Simulation summary

- Bi2H2ClI3 (space group P3m1): HSE06+D3 atomic volume 27 Å^3/atom